Simulation summary

With RPBE//r²SCAN+rVV10, we obtain for the etch step (*Ge)2(*GeH)Si(OH) + H2O(g) → (*Ge)(*GeH)Si(OH)2 + *GeH (H2O breaking the Si-Ge back bond) on (100)-oriented Si0.5Ge0.5 with a 2×1 surface whose dimer atoms each carry one H (at the Si that starts bonded to O at 1.66, Ge at 2.39, Ge at 2.39 and Ge at 2.46 Å, whose 2.39 Å bond breaks, 1.22 nm² cell) (remark: not checked against measurements; one random arrangement of the alloy) a ΔE_ads prior to reaction (< 0 when bound) of -0.16 eV, an energy of the product state with respect to the non-interacting reactants of 0.14 eV and a relative energy of the product at the best site found (separated reactants as zero) of 0.10 eV.
Calculations on Ta at the In position in IGZO (ZnInGaO4) (R3m) (ordered model, charge +2, no free-carrier scattering, 1e20 defects/cm³) with r²SCAN + T-matrix and Boltzmann transport (remark: this method missed its lab check on dopants that give free carriers; the defect's scattering is probably a little low; the real, disordered material conducts heat much less well) yield an average phonon-defect scattering rate at 0.5 THz due to force-constant changes only of 0.015 ns⁻¹, an average phonon-defect scattering rate at 1 THz due to force-constant changes only of 0.20 ns⁻¹, an average phonon-defect scattering rate at 1.5 THz due to force-constant changes only of 1.3 ns⁻¹, an average phonon-defect scattering rate at 2 THz due to force-constant changes only of 36 ns⁻¹, an average phonon-defect scattering rate at 3 THz due to force-constant changes only of 52 ns⁻¹ and an average phonon-defect scattering rate at 4 THz due to force-constant changes only of 74 ns⁻¹.
Calculations on Co_Ag at the (111) intrinsic stacking fault in metallic silver (Ag) (Fm-3m) with r²SCAN (remark: this method missed its lab check) yield a change in fault energy per 1% of sites, estimated for a dilute random solid solution of 3.6 mJ/m².
Calculations on *PF3 → *PF2 + *F over Ru(0001) with r²SCAN+rVV10//rev-vdW-DF2 (remark: not checked against measurements) yield a reaction energy at infinite separation of the adsorbed species of -0.09 eV.
With transition-state theory on r²SCAN+rVV10, we obtain for MoO2Cl2 adsorbed on a full inhibitor layer of butanethiol (bound by BuSH + OH* → C4H9S* + H2O; 3.1 per nm²), less one molecule per cell, on amorphous Ta2O5 with 4.7 OH per nm² (1.27 nm² cell) (remark: not checked against measurements; one patch of a glass that a learned potential made; the slab has a lower form; with estimated vibrations) an Arrhenius activation energy Ea,des for desorption of the intact molecule, T = 400 °C of 0.99 eV, a log10 A (s⁻¹), molecular desorption, 400 °C of 17.6, a common logarithm of k_des in s⁻¹ for the molecularly adsorbed species leaving intact at 250 °C of 8.0, a common logarithm of k_des in s⁻¹ for the molecularly adsorbed species leaving intact at 400 °C of 10.2 and a common logarithm of k_des in s⁻¹ for the molecularly adsorbed species leaving intact at 550 °C of 11.5.
With PBEsol on r²SCAN geometries, we obtain for Ta in an interstitial position in titanium(III) nitride (TiN) (Fm-3m) (remark: not checked against measurements; it pushes an atom of Ti off its site) a Ta defect formation energy (reference: elemental bulk Ta) of 10.05 eV.
Calculations on an isolated slab with 4 metal-atom layers built from bulk ferroelectric Pca21 ZrO2 in the (011) orientation (polar axis c, with 1 × (F⁻ added on the positive face and O replaced by F on the negative face) per 38 Å² cell) with HSE06 on r²SCAN+rVV10 geometries (remark: not checked against measurements; rough, as the bare film leaves this phase) yield an energy change relative to the clean slab per surface charge pair added, with HF uptake and H2O release (negative if favourable) of -1.616 eV.
With rev-vdW-DF2, we obtain for decomposition of adsorbed CCCH2CH(O)CC to adsorbed CCCH2CHO and adsorbed C2 on the W(110) surface (remark: the barrier may be too low, as DFT didn't follow the whole path) a stretched C–C distance of the dissociating bond in the transition state of 2.35 Å, a magnitude of the imaginary vibrational wavenumber at the saddle point, slab kept rigid of 154 cm-1, a net QTAIM charge on the adsorbate in the transition state of -3.25 e and a ΔZPE‡ (forward) of -0.09 eV.